First-principles data

tetragonal BaTiO3, substitutional Rh impurity at the Ba site (Rh_Ba) | HSE06 hybrid DFT (remark: the perfect host is probably unstable at 0 K; less sure for a partly filled d or f shell; a charge may not be stable; the host's gap is unsure) | transition level above valence band (+3/+2): 0.29 eV | transition level below conduction band (+3/+2): 3.06 eV
orthorhombic Sb2S3, substitutional Y impurity at the Sb site (Y_Sb), at the 4c position, 5 × S at ⟨d⟩ = 2.70 Å | DD-RSH-CAM (remark: a lower state may be missing; the carriers may be the host's own) | transition level above valence band (+2/0): 0.44 eV | transition level below conduction band (+2/0): 1.37 eV | transition level above valence band (0/-2): 1.45 eV | transition level below conduction band (0/-2): 0.36 eV
4H-SiC (P6_3mc, No. 186), H-As pair (H_i–As_Si), k-type Si site, M = 1 μB (q = +1), M = 0 μB (q = 0), metastable structure at q = 0 | r2SCAN meta-GGA (remark: one charge is never the lowest (negative U); this method missed its lab check) | transition level above valence band (+1/0): 1.00 eV | transition level below conduction band (+1/0): 1.61 eV
free-standing 2H-MoSe2 monolayer with C replacing one Se atom and a neighbouring Se atom missing from the same plane | r2SCAN+rVV10 (remark: such values missed their lab check) | transition level above valence band (+1/0): -0.22 eV | transition level below conduction band (+1/0): 1.79 eV | transition level relative to the vacuum level (+1/0): -5.80 eV | transition level above valence band (0/-1): 0.99 eV | transition level below conduction band (0/-1): 0.58 eV | transition level relative to the vacuum level (0/-1): -4.59 eV
wurtzite AlN, Hf-B pair (Hf_Al–B_Al), charge-state-specific ground-state geometry | r2SCAN meta-GGA (remark: not checked against measurements) | transition level above valence band (+1/0): 4.07 eV | pressure coefficient of the transition level's height above the valence band (+1/0): 5 meV/GPa | pressure coefficient of the transition level's depth below the conduction band (+1/0): 37 meV/GPa
A-La2O3, O interstitial (O_i), total spin moment of 0 μB in the 0 charge state and 1 μB in the -1 charge state, with a metastable structure in the 0 charge state | DD-r2SCAN (remark: one charge is never the lowest (negative U)) | transition level above valence band (0/-1): 2.41 eV | transition level below conduction band (0/-1): 3.62 eV
sinoite (Si2N2O), H-N pair (H_i–N_O), charge-state-specific ground-state geometry | DD-r2SCAN (remark: not checked against measurements) | transition level above valence band (+1/0): 0.84 eV | pressure coefficient of the transition level's height above the valence band (+1/0): 9 meV/GPa | pressure coefficient of the transition level's depth below the conduction band (+1/0): 55 meV/GPa
rock salt PbSe (Fm-3m, No. 225), interstitial Si atom (Si_i) | r2SCAN+rVV10 with HSE06 band edges (remark: a lower state may be missing; spin-orbit coupling matters here, and is left out; this method missed its lab check) | transition level above valence band (+4/+2): 0.42 eV | transition level below conduction band (+4/+2): 0.30 eV